DFT results

1. cubic AlP, B atom occupying a P lattice site (B_P), neutral charge state, spin magnetic moment 2 μ_B: r2SCAN (remark: rough, as its electronic state depends on the k-points) d(B–Al) to the closest Al atom 2.18 Å, B–Al stretching force constant for the nearest Al atom 3.9 eV/Å², distance from B to each of its 2nd to 3rd closest Al neighbors 2.21 Å, bond-stretching force constant between boron and each of its 2nd to 3rd closest aluminum atoms 3.4 eV/Å², separation between boron and its 4th closest neighboring aluminum atom 2.23 Å, B–Al stretching force constant for the 4th nearest Al atom 3.1 eV/Å²